Calculations on gaseous Mo(CO)5(SMe2) (name: pentacarbonyl(dimethyl sulfide)molybdenum) with ωB97M-V//ωB97X-D3(BJ) yield a Mo 4d character of the orbital vacated on vertical ionization of 65 %, an O 2p character of the orbital vacated on vertical ionization of 17 %, a C 2p character of the orbital vacated on vertical ionization of 12 % and a √⟨r²⟩ of the orbital emptied upon vertical ionization of 1.9 Å.